DFT results

| Crystal | Symmetry | Case | Theory | Remark | ²⁹Si HFC A_xx (principal value of smallest magnitude) [MHz] | ²⁹Si hyperfine parameter A_2 (principal values ordered by magnitude) [MHz] | Largest-magnitude principal component of A(²⁹Si) [MHz] |
|---|---|---|---|---|---|---|---|
| diamond cubic Si | Fd-3m, #227 | Vac_Si–Se_Si pair, charge -1, spin 1/2, about Cs symmetry, nucleus: Si with 4 Si at 2.37 to 2.43 Å, 2.43 Å from the atom with the most spin, mean of 2 alike | HSE06 | sensitive to the k-mesh; rough, as it's sensitive to the k-mesh; the isotropic part lacks core polarization | -51.2 | -53.7 | -70.4 |